* cubic ZrSiO$_4$ (F-43m), on the lattice of GeSiO4: DFT-PBEsol average electron effective mass 0.66 m0